First-principles data

Within r2SCAN, BaRuIrGe2 [I-4m2] is found to have a highest phonon energy of 34 meV.
Within r2SCAN, the Au 4f core level of La6Au2Al [Immm] (reference: gold, in space group 225) is found to have a binding energy from the Fermi level of 84.82 eV, a binding energy shift of 0.82 eV, an initial state part of the shift of 0.98 eV and a screening part of the shift of -0.16 eV.
Within r2SCAN+SOC, free carriers (electrons) in BaZnZr2N4 [Cmcm] (remark: The undoped crystal's own electrons and holes change the coefficient by 10 μV/K or more up to 10¹⁸ per cm³ at 900 K, and the second set's often at heavier doping and lower temperature too. Those values hang on the gap, and on giving electrons and holes the same relaxation time. r2SCAN usually makes a gap too narrow. HSE06 gives these bands a gap of 1.49 eV) is found to have a highest power factor over relaxation time (300 K) of 3.7 ×10¹⁰ W/(m K² s), a highest power factor over relaxation time (600 K) of 11 ×10¹⁰ W/(m K² s) and a highest power factor over relaxation time (900 K) of 19 ×10¹⁰ W/(m K² s).
Within r2SCAN+U, Mn2Pd3O8 [C2/m] (calculated at 300 K) is found to have a cubic forces at classical thermal displacements percent of harmonic of 15, a four phonon percent of heat carrying phonons scattering of 4 and a tunnelling percent of conductivity of 2.
Within r2SCAN+U and HSE06, Na2MnSiO4 [Pc] (remark: signs depend on the cell's orientation) is found to have a piezoelectric stress coefficient (e31) of -0.02 C/m², a piezoelectric stress coefficient (e32) of -0.01 C/m², a piezoelectric stress coefficient (e33) of 0.00 C/m² and a piezoelectric stress coefficient (e35) of 0.31 C/m².
BaZrSiO5 [C2/c] was studied in r2SCAN (remark: has imaginary modes; without LO-TO splitting), where its top optical phonon equals 932 cm⁻¹.
Within r2SCAN, Sc3Ge2S [Immm] is found to have a resistivity rise at 300 K of 0.37 % per K, a resistivity at 77 K of 3.9 μΩ cm, a resistivity of 8nm wire along best of three axes at 300 K of 35 μΩ cm, a current weighted mean free path at 300 K of 7.7 nm, a Drude lifetime at 300 K of 13 fs and an electronic thermal conductivity by Wiedemann Franz at 300 K of 26 W/(m K).
La5BiTe4 [I4/mmm] was studied in r2SCAN, where its resistivity at 300 K (a) equals 30 μΩ cm and its resistivity at 300 K (c) equals 33 μΩ cm.
MgO2 [Pa-3] (at 300 K) was studied in r2SCAN, where its lattice thermal conductivity equals 39 W/(m K), its isotopically pure lattice thermal conductivity equals 42 W/(m K), its lattice thermal conductivity in 100 nm grains equals 25 W/(m K), its lattice thermal diffusivity equals 13 mm²/s, its isochoric heat capacity equals 3.14 MJ/(m³ K) and its heat capacity weighted anharmonic linewidth percent of frequency equals 0.77.
Zn3Sb4O6F6 [I-43m] was studied in r2SCAN (remark: has imaginary modes), where its electronic permittivity equals 3.48, its refractive index equals 1.86, its birefringence equals 0.000, its reflectance below the gap equals 0.091, its electronic polarisability equals 29.4 Å³ per formula unit and its highest polar longitudinal frequency equals 770 cm-1.
Within r2SCAN, ordered Sn0.75Ge0.25 [P-4m2] is found to have a rms displacement along one axis at 0 K (Sn) of 0.041 Å and a rms displacement along one axis at 0 K (Ge) of 0.044 Å.
Cu2O3 [Fdd2] was studied in r2SCAN, where its mean on site force constant (Cu) equals 363 N/m and its mean on site force constant (O) equals 237 N/m.
BaMg2OsH8 [P4_2/mmc] was studied in r2SCAN, where its calculated least direct gap with spin-orbit coupling equals 2.47 eV.
Within r2SCAN+U, CaNi3(P2O7)2 [P2_1/c] is found to have a percent change of axes for 1 percent of volume (a) of 0.39, a percent change of axes for 1 percent of volume (b) of 0.41 and a percent change of axes for 1 percent of volume (c) of 0.23.
Within r2SCAN+rVV10 and HSE06, Cu2RuO5 [P4mm] is found to have a highest polar longitudinal frequency of 1030 cm-1.
PrCrO3 [Pnma] was studied in r2SCAN+U, where its rms displacement at 298 K (O, a) equals 0.077 Å, its rms displacement at 298 K (O, b) equals 0.074 Å and its rms displacement at 298 K (O, c) equals 0.073 Å.